When La3Ag3Sb4 [I-43d] is calculated with a learned potential, Reuss's bound at 300 K, on a structure that the potential relaxed and DFT didn't, the bulk modulus in the Reuss approximation at 300 K computed with a machine-learned force field is 73.4 GPa.

When tetragonal PdAl2O4 [I-42d] is calculated with a learned potential, Reuss's bound at 300 K, on a structure that the potential relaxed and DFT didn't, the bulk modulus in the Reuss approximation at 300 K computed with a machine-learned force field is 130.1 GPa.

We ran a learned potential, Reuss's bound at 300 K, on a structure that the potential relaxed and DFT didn't on cubic Cs2SrPdF6 [Fm-3m] and found that its bulk modulus in the Reuss approximation at 300 K computed with a machine-learned force field is 57.2 GPa.